First-principles data

NASICON-type RbSn<sub>2</sub>(PO<sub>4</sub>)<sub>3</sub>
functional: DFT-r2SCAN
electron Fröhlich coupling constant: 2.41
polaron binding energy for electrons: 157 meV
conduction-band polaron mass: 0.84 m₀
mean polar LO phonon energy: 63 meV

strontium zinc vanadium oxide (SrZnV<sub>2</sub>O<sub>7</sub>) (space group P2<sub>1</sub>/c)
functional: DFT-r2SCAN
electron Fröhlich coupling constant: 4.77
polaron binding energy for electrons: 279 meV
conduction-band polaron mass: 12 m₀
Fröhlich electron-phonon coupling parameter for holes: 7.05
mean polar LO phonon energy: 54 meV

barium magnesium oxide (BaMgO<sub>2</sub>) (space group Cmcm)
functional: DFT-r2SCAN
electron Fröhlich coupling constant: 2.91
polaron binding energy for electrons: 148 meV
conduction-band polaron mass: 1.1 m₀
Fröhlich electron-phonon coupling parameter for holes: 5.17
binding energy of the hole polaron: 270 meV
mean polar LO phonon energy: 49 meV

MoSBr (space group F-43m)
functional: DFT-r2SCAN
electron Fröhlich coupling constant: 0.242
polaron binding energy for electrons: 5.3 meV
conduction-band polaron mass: 0.76 m₀
mean polar LO phonon energy: 22 meV

strontium phosphide (SrP) (space group P-62m)
functional: r2SCAN+rVV10 and r2SCAN
electron Fröhlich coupling constant: 0.839
polaron binding energy for electrons: 27 meV
conduction-band polaron mass: 0.38 m₀
Fröhlich electron-phonon coupling parameter for holes: 1.03
binding energy of the hole polaron: 32 meV
polaron-renormalized hole effective mass: 0.74 m₀

marcasite-type ruthenium diarsenide
functional: DFT-r2SCAN
electron Fröhlich coupling constant: 0.344
polaron binding energy for electrons: 12 meV
conduction-band polaron mass: 0.82 m₀
Fröhlich electron-phonon coupling parameter for holes: 0.216
binding energy of the hole polaron: 7.5 meV
polaron-renormalized hole effective mass: 0.33 m₀

anti-Ruddlesden–Popper Ca4As2O (space group I4/mmm)
functional: DFT-r2SCAN
electron Fröhlich coupling constant: 1.24
polaron binding energy for electrons: 40 meV
conduction-band polaron mass: 0.39 m₀
Fröhlich electron-phonon coupling parameter for holes: 1.71
binding energy of the hole polaron: 56 meV
polaron-renormalized hole effective mass: 0.95 m₀

samarium oxychloride (SmOCl) (space group P4/nmm)
functional: DFT-r2SCAN
electron Fröhlich coupling constant: 2.29
polaron binding energy for electrons: 103 meV
conduction-band polaron mass: 0.81 m₀
mean polar LO phonon energy: 43 meV